Calculated properties

CuAlTe2 (space group I-42d) by DFT-PBEsol => harmonic mean of the directional hole effective masses 0.227 mₑ
ordered Sc$_{0.5}$Ga$_{0.5}$N (space group P3m1, #156), +4.5% biaxial strain in the (11-20) plane, other dimensions held by SCAN (remark: doubtful) => harmonic mean of the directional hole effective masses 0.943 mₑ
InGaZnO$_4$ (space group R3m, #160) by r2SCAN+rVV10 (remark: doubtful) => harmonic mean of the directional hole effective masses 1.199 mₑ
YBiAl2O6 (space group R32) by DFT-PBEsol => harmonic mean of the directional hole effective masses 1.260 mₑ
MgCl$_2$ (space group P4$_2$/mnm, #136) by SCAN => harmonic mean of the directional hole effective masses 1.458 mₑ
AuAlMo2O8 (space group P2) by DFT-PBE (remark: doubtful) => harmonic mean of the directional hole effective masses 1.179 mₑ
ordered Ge$_{0.5}$Si$_{0.5}$O$_2$ (space group Pmma, #51) by DFT-PBE (remark: doubtful) => harmonic mean of the directional hole effective masses 2.043 mₑ
NaBaZrTaO6 (space group F-43m) by DFT-r2SCAN (remark: doubtful) => harmonic mean of the directional hole effective masses 1.453 mₑ
SnO$_2$ (space group P6$_2$22, #180), on the lattice of TiO2 by mBJ (remark: doubtful) => harmonic mean of the directional hole effective masses 5.234 mₑ
PbGeO$_3$ (space group R32, #155) by DFT-PBE => harmonic mean of the directional hole effective masses 0.802 mₑ
KBiTi2O6 (space group Fm-3m), at 4 GPa by GLLB-SC (remark: doubtful) => harmonic mean of the directional hole effective masses 1.623 mₑ
Pb$_3$ZrTi$_2$O$_9$ (space group Cmmm, #65), at 2.5 GPa by DFT-PBEsol => harmonic mean of the directional hole effective masses 0.448 mₑ
ordered MoS$_{1.5}$Se$_{0.5}$, 2D sheet, +1% biaxial strain in its plane by DFT-PBEsol (remark: doubtful) => harmonic mean of the directional hole effective masses 3.334 mₑ
Ba$_2$BiTaS$_6$ (space group Fm$\bar{3}$m, #225) by DFT-PBEsol => harmonic mean of the directional hole effective masses 0.594 mₑ
MgHfSi$_2$O$_7$ (space group C2, #5), -1.2% biaxial strain in the (010) plane by DFT-PBEsol (remark: doubtful) => harmonic mean of the directional hole effective masses 2.671 mₑ
Sr$_2$HfTiO$_6$ (space group Pmm2, #25), +3% biaxial strain in the (010) plane, other dimensions held by DFT-PBE (remark: doubtful) => harmonic mean of the directional hole effective masses 1.385 mₑ
tetragonal perovskite BaTiO$_3$, +3% biaxial strain in the (100) plane by revPBE (remark: doubtful) => harmonic mean of the directional hole effective masses 1.241 mₑ
MgPbO$_2$ (space group P4mm, #99) by PBE+D3(BJ) (remark: doubtful) => harmonic mean of the directional hole effective masses 1.002 mₑ
WO3 (space group Pm-3m), +1.5% biaxial strain in the (110) plane, other dimensions held by DFT-PBE (remark: doubtful) => harmonic mean of the directional hole effective masses 1.879 mₑ
ordered W$_{0.75}$Mo$_{0.25}$Se$_2$ (space group P$\bar{6}$m2, #187), +3% uniaxial strain along [11-20], other dimensions held by rev-vdW-DF2 => harmonic mean of the directional hole effective masses 0.896 mₑ, ΔE vs. the undeformed cell 9.727 meV atom⁻¹, longitudinal stress in uniaxial tension (+) or compression (−) 4.970 GPa
InGa2AlO6 (space group R3), -3% uniaxial strain along [11-20] by DFT-PBE (remark: doubtful) => harmonic mean of the directional hole effective masses 1.473 mₑ
Ga5AlAs6 (space group P31m) by DFT-PBEsol => harmonic mean of the directional hole effective masses 0.113 mₑ
ordered Hf$_{0.75}$Zr$_{0.25}$O$_2$ (space group P$\bar{4}$2m, #111), +1% uniaxial strain along [001], other dimensions held by DFT-PBE (remark: doubtful) => harmonic mean of the directional hole effective masses 1.299 mₑ
Zn$_4$SnSiO$_8$ (space group F$\bar{4}$3m, #216), +1.2% shear strain between [110] and [001] by DFT-PBEsol (remark: doubtful) => harmonic mean of the directional hole effective masses 2.339 mₑ
WMo3S8 (space group P-6m2), -1.5% uniaxial strain along [11-20] by PBE+D3(BJ) => harmonic mean of the directional hole effective masses 0.746 mₑ, ΔE vs. the undeformed cell 2.882 meV atom⁻¹, longitudinal stress in uniaxial tension (+) or compression (−) -3.505 GPa
ZrSi$_3$O$_8$ (space group P3m1, #156) by DFT-PBE => harmonic mean of the directional hole effective masses 1.682 mₑ
TiSiO4 (space group P21/c), on the lattice of SnSiO4 by TASK => harmonic mean of the directional hole effective masses 1.596 mₑ
Sn2GeSi5 (space group P-42m) by DFT-r2SCAN => harmonic mean of the directional hole effective masses 0.156 mₑ, polycrystalline shear modulus in the Voigt-Reuss-Hill approximation 51.84 GPa, Hill Young's modulus E$_H$ 126.5 GPa, elastic stiffness c11 126.2 GPa, elastic stiffness c12 49.15 GPa
ordered Mg$_{0.5}$Zn$_{0.5}$Se (space group P3m1, #156) by DFT-r2SCAN => harmonic mean of the directional hole effective masses 0.411 mₑ
MgP$_2$SnS$_6$, 2D sheet, +1.6% biaxial strain in its plane by GLLB-SC => harmonic mean of the directional hole effective masses 0.926 mₑ
KBiO$_2$ (space group R$\bar{3}$m, #166) by DFT-r2SCAN => harmonic mean of the directional hole effective masses 2.321 mₑ
HfGeSi2O8 (space group P2), on the lattice of HfSnSi2O8 by DFT-r2SCAN => harmonic mean of the directional hole effective masses 2.515 mₑ